DFT results

1. Ag2CuTaTe4 [P-42m, No. 111]: HSEsol theoretical E<sub>g</sub>^dir 2.25 eV, theoretical band gap with SOC 1.68 eV, calculated density 6.73 g/cm3, energy relative to competing phases -2 meV atom⁻¹
2. Pb<sub>2</sub>TeS [R-3m]: DFT-HSE06 theoretical E<sub>g</sub>^dir 1.05 eV
3. Sr<sub>3</sub>P<sub>4</sub> [Fdd2]: DFT-HSE06 theoretical E<sub>g</sub>^dir 1.69 eV
4. Zn2Ge3O8 [P4332]: DFT-HSE06 theoretical E<sub>g</sub>^dir 4.64 eV, theoretical band gap with SOC 4.60 eV, calculated density 5.68 g/cm3, energy relative to competing phases 7 meV atom⁻¹ [lab value: density = 5.72 g/cm³ (ordered spinel, X-ray density)]
5. lithium scandium bromide [C2]: DFT-HSE06 theoretical E<sub>g</sub>^dir 4.74 eV, theoretical band gap with SOC 4.51 eV, calculated density 3.44 g/cm3, energy relative to competing phases 18 meV atom⁻¹
6. Ti3SnO8 [P2]: DFT-HSE06 theoretical E<sub>g</sub>^dir 4.17 eV
7. Al<sub>5</sub>Sb<sub>3</sub>Te<sub>3</sub> [Pmm2]: DFT-HSE06 theoretical E<sub>g</sub>^dir 1.57 eV, theoretical band gap with SOC 1.43 eV
8. Sr<sub>2</sub>CuCoN<sub>2</sub> [Pmmm]: DFT-HSE06 theoretical E<sub>g</sub>^dir 0.88 eV
9. tricalcium magnesium disilicate [Pmc2<sub>1</sub>]: r2SCAN+U theoretical E<sub>g</sub>^dir 4.88 eV
10. RbAlTi<sub>3</sub>O<sub>8</sub> [Cm]: DFT-HSE06 theoretical E<sub>g</sub>^dir 4.29 eV
11. Zn<sub>4</sub>OSe<sub>3</sub> [P-43m]: DFT-HSE06 theoretical E<sub>g</sub>^dir 1.33 eV, theoretical band gap with SOC 1.22 eV, calculated density 5.39 g/cm3, energy relative to competing phases 126 meV atom⁻¹
12. Zn<sub>2</sub>AuF<sub>5</sub> [Cmcm]: r2SCAN0 theoretical E<sub>g</sub>^dir 2.91 eV, calculated density 6.81 g/cm3, energy relative to competing phases 153 meV atom⁻¹